DFT results

Task: estimate the HSE06 ΔSCF on r2SCAN+rVV10 geometries result for a surface O atom (bonded to H and Si, and to Mo of the adsorbate; donating an H bond to O; 0.2 Å below the adsorbate-free surface's top heavy atom) beside the adsorbed product of the step O-MoCl4* + iPrOH → O-MoCl3(OiPr)* + HCl (earlier: MoCl5 binds at O-H and loses Cl as HCl) on α-cristobalite SiO2(101) slab with single (Q3) silanols at a coverage of 4.9 nm⁻² (at a coverage of 0.61/nm²) (remark: its lab check passed, but had no case like this; the product may have lower forms).
Answer: O 1s binding energy (referenced to the vacuum level of the adsorbate-free surface, calibrated to one measured line) 539.00 eV and O 1s core-level shift with respect to the substrate line 1.05 eV